{"compound": "Sn at the Cu/β-Si3N4 coincidence phase boundary, (111) plane of Cu against (0001) plane of β-Si3N4", "system": "most stable site, one solute atom per 0.50 nm², matched at 9:1 surface cells, rotated by 0°, Si3N4 strained by -0.3% and -0.3%", "method": "DFT-r2SCAN", "remark": "an idealized interface, with no sites tried inside the Si3N4", "smallest Sn-Cu spacing around the Sn solute [angstrom]": 2.55, "smallest Sn-N spacing around the Sn solute [angstrom]": 3.39, "Bader charge of solute Sn [e]": 0.38, "atomic volume of the Sn solute (Voronoi) [Å3]": 14.7}